Computed values

compound & case & method & remark & result \\
\hline
a-Ga-Zn-O (cation ratio Ga:Zn = 5:1) & Ga atom (bonded to 4 O; 3.94 Å from the defect) (the lower in coupling of 2 such) at an O vacancy (charge +2; the missing O was bonded to 3 Ga; nearest metals Ga at 2.1 Å, Ga at 2.6 Å, Ga at 2.7 Å, Ga at 2.9 Å and Ga at 3.8 Å) & HSE06 on r²SCAN geometries & such values missed their lab check; a learned potential made the glass; includes a lasting rearrangement of the glass & NQCC C_Q for Ga-71 15.6 MHz \\
a-Ga-Zn-O (cation ratio Ga:Zn = 2:1) & Ga atom (bonded to 4 O; 2.88 Å from the defect) at an O vacancy holding one H (charge +1; as H on metal; the missing O was bonded to 2 Ga and 1 Zn; nearest metals Ga at 1.7 Å, Zn at 3.0 Å, Ga at 3.0 Å, Ga at 3.2 Å and Ga at 3.5 Å) & HSE06 on r²SCAN geometries & such values missed their lab check; a learned potential made the glass; includes a lasting rearrangement of the glass & NQCC C_Q for Ga-71 15.8 MHz \\
a-In–Ga–Zn–O with cation ratio In:Ga:Zn = 2:1:3 & Ga atom (bonded to 4 O; 2.91 Å from the defect) at an O vacancy holding one H (charge -1; as H on metal; the missing O was bonded to 2 In and 2 Zn; nearest metals In at 1.4 Å, In at 2.3 Å, Zn at 2.4 Å, Zn at 3.1 Å and Zn at 3.1 Å) & LAK on r²SCAN geometries & such values missed their lab check; a learned potential made the glass; it may ionize in a larger cell; metals trap two of the electrons, and in HSE06 such forms are almost never as stable as charge +1 & NQCC C_Q for Ga-71 19.5 MHz \\
amorphous In-Ga-Zn oxide (In:Ga:Zn = 1:4:1) & Ga atom (bonded to 4 O at 1.82 to 1.90 Å), defect-free, quenched sample 5 & r²SCAN with semicore states & such values missed their lab check; a learned potential made the glass & NQCC C_Q for Ga-71 -16.3 MHz \\
amorphous In-Ga-Zn oxide (In:Ga:Zn = 4:1:1) & Ga atom (bonded to 5 O; 3.70 Å from the defect) at interstitial H (charge -1; as a hydroxyl; nearest metals In at 2.5 Å, In at 2.5 Å, Zn at 2.5 Å, In at 2.8 Å and In at 3.0 Å) & r2SCAN & such values missed their lab check; a learned potential made the glass; metals trap two of the electrons, and in HSE06 such forms are almost never as stable as charge +1; includes a lasting rearrangement of the glass; the sign means little, as η is near 1 & NQCC C_Q for Ga-71 -17.5 MHz; quadrupole asymmetry parameter η 0.99 \\
a-In–Ga–Zn–O with cation ratio In:Ga:Zn = 1:3:6 & Ga atom (bonded to 4 O; 1.83 Å from the defect) at an O vacancy (charge +2; the missing O was bonded to 2 Ga and 1 Zn; nearest metals Ga at 1.8 Å, Zn at 1.9 Å, Ga at 2.7 Å, In at 3.1 Å and Zn at 3.1 Å) & LAK on r²SCAN geometries & such values missed their lab check; a learned potential made the glass; the sign means little, as η is near 1 & NQCC C_Q for Ga-71 -23.2 MHz \\
a-Ga-Zn-O (cation ratio Ga:Zn = 1:2) & Ga atom (neighbours O at 1.80, 1.84 and 1.85 Å; H at 1.68 Å; nearest metal Zn at 2.93 Å; 1.68 Å from the defect) at an O vacancy holding one H (charge +1; as H on metal; the missing O was bonded to 1 Ga and 2 Zn; nearest metals Ga at 1.8 Å, Zn at 1.9 Å, Zn at 2.6 Å, Zn at 3.4 Å and Ga at 3.4 Å) & HSE06 on r²SCAN geometries & such values missed their lab check; a learned potential made the glass & NQCC C_Q for Ga-71 -10.5 MHz; quadrupole asymmetry parameter η 0.66 \\
amorphous Ga$_2$O$_3$ & Ga atom (bonded to 4 O at 1.83 to 1.92 Å) (the higher in coupling of 2 such), pristine, quenched model 6 & LAK on r²SCAN geometries & such values missed their lab check; a learned potential made the glass & NQCC C_Q for Ga-71 32.6 MHz \\
a-In-Ga-O (cation ratio In:Ga = 1:1) & Ga atom (bonded to 5 O at 1.86 to 2.08 Å) (the lower in coupling of 2 such), pristine, quenched model 6 & r²SCAN with semicore states & such values missed their lab check; a learned potential made the glass & NQCC C_Q for Ga-71 -12.9 MHz \\
a-In-Ga-O (cation ratio In:Ga = 1:2) & Ga atom (bonded to 5 O; 2.55 Å from the defect) at an O vacancy holding two H (charge +2; as one H on metal and a hydroxyl; the missing O was bonded to 3 Ga; nearest metals Ga at 2.0 Å, Ga at 2.1 Å, Ga at 2.3 Å, Ga at 2.8 Å and Ga at 3.1 Å) & HSE06 on r²SCAN geometries & such values missed their lab check; a learned potential made the glass & NQCC C_Q for Ga-71 9.0 MHz \\
a-Ga-Zn-O (cation ratio Ga:Zn = 1:5) & Ga atom (bonded to 4 O; 3.33 Å from the defect) at interstitial H (charge -1; as a hydroxyl; nearest metals Zn at 2.3 Å, Zn at 2.4 Å, Zn at 2.5 Å, Ga at 2.5 Å and Zn at 2.7 Å) & r2SCAN & such values missed their lab check; a learned potential made the glass; metals trap two of the electrons, and in HSE06 such forms are almost never as stable as charge +1; includes a lasting rearrangement of the glass & NQCC C_Q for Ga-71 -16.4 MHz; quadrupole asymmetry parameter η 0.39 \\
amorphous In-Ga-Zn oxide (In:Ga:Zn = 3:2:1) & Ga atom (bonded to 4 O; 3.98 Å from the defect) at an O vacancy holding one H (charge +1; as H on metal; the missing O was bonded to 1 In, 2 Ga and 1 Zn; nearest metals Ga at 1.9 Å, In at 2.4 Å, Zn at 2.5 Å, Ga at 2.6 Å and Ga at 3.5 Å) & HSE06 on r²SCAN geometries & such values missed their lab check; a learned potential made the glass & NQCC C_Q for Ga-71 13.7 MHz \\
a-In-Ga-O (cation ratio In:Ga = 1:5) & Ga atom (bonded to 4 O; 3.42 Å from the defect) at an O vacancy (charge 0; the missing O was bonded to 3 Ga; nearest metals Ga at 1.5 Å, Ga at 1.6 Å, Ga at 2.1 Å, Ga at 3.3 Å and Ga at 3.4 Å) & HSE06 on r²SCAN geometries & such values missed their lab check; a learned potential made the glass & NQCC C_Q for Ga-71 -20.8 MHz \\
a-In–Ga–Zn–O with cation ratio In:Ga:Zn = 2:3:1 & Ga atom (bonded to 4 O; 3.61 Å from the defect) at an O vacancy holding two H (charge 0; as two H on metals; the missing O was bonded to 1 In and 2 Ga; nearest metals In at 1.9 Å, Ga at 2.0 Å, Ga at 2.5 Å, Ga at 3.2 Å and Ga at 3.6 Å) & r2SCAN & such values missed their lab check; a learned potential made the glass; includes a lasting rearrangement of the glass & NQCC C_Q for Ga-71 -15.2 MHz; quadrupole asymmetry parameter η 0.37 \\
a-In–Ga–Zn–O with cation ratio In:Ga:Zn = 2:1:2 & Ga atom (bonded to 4 O; 3.74 Å from the defect) at an O vacancy holding one H (charge +1; as H on metal; the missing O was bonded to 2 In and 1 Zn; nearest metals In at 2.1 Å, Zn at 2.5 Å, Zn at 2.6 Å, In at 2.7 Å and Zn at 3.2 Å) & r2SCAN & such values missed their lab check; a learned potential made the glass & NQCC C_Q for Ga-71 10.2 MHz; quadrupole asymmetry parameter η 0.84 \\
a-In–Ga–Zn–O with cation ratio In:Ga:Zn = 1:1:2 & Ga atom (bonded to 4 O; 2.88 Å from the defect) at an O vacancy (charge +2; the missing O was bonded to 1 Ga and 3 Zn; nearest metals Zn at 2.1 Å, Zn at 2.3 Å, Ga at 2.9 Å, Zn at 2.9 Å and Zn at 3.4 Å) & LAK on r²SCAN geometries & such values missed their lab check; a learned potential made the glass & NQCC C_Q for Ga-71 30.5 MHz \\
InGaZnO$_4$ (amorphous, low density, 4.75 g/cm³) & Ga atom (neighbours O at 1.81, 1.84 and 1.92 Å; H at 1.63 Å; nearest metal Zn at 2.95 Å; 1.63 Å from the defect) at an O vacancy with one H 4.1 Å away (charge +1; as H on metal; the missing O was bonded to 2 Ga and 1 Zn; the metals nearest to the vacant site are Zn at 2.0 Å, Ga at 2.5 Å, Ga at 3.3 Å, In at 3.6 Å and In at 3.7 Å) & r2SCAN & such values missed their lab check; a learned potential made the glass; includes a lasting rearrangement of the glass & NQCC C_Q for Ga-71 -19.5 MHz; quadrupole asymmetry parameter η 0.80 \\
a-In–Ga–Zn–O with cation ratio In:Ga:Zn = 1:2:1 & Ga atom (bonded to 4 O; 3.59 Å from the defect) at an O vacancy holding one H (charge +1; as H on metal; the missing O was bonded to 1 In, 1 Ga and 1 Zn; nearest metals Zn at 2.0 Å, Ga at 2.0 Å, In at 2.9 Å, Ga at 3.1 Å and Ga at 3.2 Å) & HSE06 on r²SCAN geometries & such values missed their lab check; a learned potential made the glass & NQCC C_Q for Ga-71 9.4 MHz \\
a-Ga-Zn-O (cation ratio Ga:Zn = 1:1) & Ga atom (bonded to 4 O; 3.71 Å from the defect) at interstitial H (charge +1; as a hydroxyl; nearest metals Ga at 2.4 Å, Zn at 2.7 Å, Ga at 2.8 Å, Zn at 2.8 Å and Ga at 3.4 Å) & HSE06 on r²SCAN geometries & such values missed their lab check; a learned potential made the glass & NQCC C_Q for Ga-71 -18.2 MHz \\
a-In–Ga–Zn–O with cation ratio In:Ga:Zn = 1:3:2 & Ga atom (bonded to 4 O; 3.24 Å from the defect) at an O vacancy (charge 0; the missing O was bonded to 2 Ga and 1 Zn; nearest metals Ga at 1.7 Å, Ga at 1.7 Å, Zn at 2.8 Å, Ga at 3.2 Å and Ga at 3.3 Å) & HSE06 on r²SCAN geometries & such values missed their lab check; a learned potential made the glass & NQCC C_Q for Ga-71 20.2 MHz \\
a-In–Ga–Zn–O with cation ratio In:Ga:Zn = 3:1:1 & Ga atom (bonded to 4 O; 2.85 Å from the defect) at an O vacancy holding one H (charge -1; as H on metal; the missing O was bonded to 3 In and 1 Zn; nearest metals In at 2.0 Å, Zn at 2.2 Å, In at 2.3 Å, In at 2.3 Å and Ga at 3.0 Å) & HSE06 on r²SCAN geometries & such values missed their lab check; a learned potential made the glass; it may ionize in a larger cell; metals trap two of the electrons, and in HSE06 such forms are almost never as stable as charge +1; includes a lasting rearrangement of the glass & NQCC C_Q for Ga-71 18.1 MHz \\